| compound | system | method | remark | ¹⁷O quadrupolar coupling constant C_Q [MHz] |
|---|---|---|---|---|
| low-density a-InGaZnO₄ (ρ = 4.75 g/cm³) | O atom (bonded to 1 In, 1 Ga and 1 Zn at 1.88 to 2.06 Å), defect-free, quenched sample 5 | r2SCAN with semicore states | such values missed their lab check; a learned potential made the glass | 4.83 |